Q: What does DFT (LDA) give for MoVGe$_4$ (Cmme) (2/2 SL)?
A: The formation energy is -0.24 eV per atom.